Computed values

| Formula | System | Theory | Remark | Result |
|---|---|---|---|---|
| α-cristobalite SiO2(101) with 4.9 single silanols per nm² | band of the torsion of OH bonded to Si (one mode per cell) at the reacting site after the step Hf-O-H* + HfCl4 → Hf-O-HfCl3* + HCl (earlier: HfCl4 binds at O-H and loses Cl as HCl, then H2O replaces the grafted group's Cl with OH, releasing HCl (three times)), 1.6 nm² cell | r²SCAN+rVV10 | not checked against measurements; the product may have lower forms; less sure, as it couples to atoms that were held | infrared intensity (per cell, field normal to the surface) 0.8 km/mol |
| (0001)-oriented β-Si3N4 with 6.0 NH2 and 6.0 NH surface species per nm² | band of the bend of NH bonded to two Si (the highest in wavenumber of 3 such; one mode per cell) at the reacting site before the step N-HfCl3* + NH3 → N-HfCl2(NH2)* + HCl (earlier: HfCl4 binds at N-H and loses Cl as HCl), slab model with a cell area of 1.5 nm² | rev-vdW-DF2 | not checked against measurements | infrared intensity (per cell, field normal to the surface) 7.0 km/mol |
| bare amorphous InGaZnO4 | band of the antisymmetric deformation of CH3 bonded to Al (2 modes per cell) at the reacting site after the step AlMe2* → AlMe* + Me* (earlier: AlMe3 monomer dissociates at its bond to Me), slab model with a cell area of 1.2 nm² | rev-vdW-DF2 | not checked against measurements; one small patch, and a learned potential made the glass; the product may have lower forms | infrared intensity (per cell, field normal to the surface) 1.2 km/mol |
| bare Ru(0001) surface | band of the wag of CH2 bonded to C and three Ru (one mode per cell) at the reacting site after the step ZnEt2 → ZnEt* + Et*, slab model with a cell area of 1.0 nm² | rev-vdW-DF2 | not checked against measurements; the product may have lower forms | infrared intensity (per cell, field normal to the surface) 0.0 km/mol |
| (10-10) face of GaN whose topmost Ga atoms each carry one NH2 and whose topmost N atoms each carry one H | band of the rock of CH3 bonded to Si (mixed with the antisymmetric Si-C stretch of CH3 bonded to Si; the 2nd highest in wavenumber of 3 such; 2 modes per cell) at the reacting site after the step N-H* + SiMe3(NMe2) → N-SiMe3* + HNMe2, slab model with a cell area of 1.0 nm² | PBEsol | not checked against measurements; another conformer than in r2SCAN+rVV10; the product may have lower forms; rough, from few k-points | infrared intensity (per cell, summed over both in-plane directions) 92 km/mol |
| clean Ge(100)-p(2×2) with buckled dimers | band of the skeletal bend at N bonded to two C and Ge (mixed with the skeletal bend at Ge bonded to three Ge and N; one mode per cell) at the reacting site after the step Hf(NEtMe)4 → Hf(NEtMe)3* + NEtMe*, slab model with a cell area of 1.3 nm² | r²SCAN+rVV10 | not checked against measurements; the product may have lower forms | infrared intensity (per cell, field normal to the surface) 0.3 km/mol |
| H-terminated Si(100)-(2×1) (one H per dimer atom) | band of the rock of CH3 bonded to C (mixed with the rock of CH2 bonded to two C; twist of CH2 bonded to two C; one mode per cell) at the reacting site after the step Si-H* + Ru(EtCp)(dmpd) → Si-Ru(EtCp)* + Hdmpd (dmpd = 2,4-dimethylpentadienyl), slab model with a cell area of 1.2 nm² | r²SCAN+rVV10 | not checked against measurements; the product may have lower forms | infrared intensity (per cell, field normal to the surface) 0.1 km/mol |
| bare Mo(110) | band of the rock of CH3 bonded to three Mo (the higher in wavenumber of 2 such; one mode per cell) at the reacting site before the step Me* + H* → CH4 (earlier: CH4 dissociates at a bond to H), 1.1 nm² cell | rev-vdW-DF2 | not checked against measurements | infrared intensity (per cell, field normal to the surface) 0.0 km/mol |
| α-Al2O3(0001) (hydroxylated, bridging OH: 15.3 nm⁻²) | band of the antisymmetric Ru-C stretch of CH bonded to two C and Ru (2 modes per cell) at the reacting site after the step O-H* + RuCp2 → O-Ru(C5H5)* + CpH, slab model with a cell area of 1.4 nm² | rev-vdW-DF2 | not checked against measurements; the product may have lower forms; less sure, as it couples to atoms that were held | infrared intensity (per cell, field normal to the surface) 0.0 km/mol |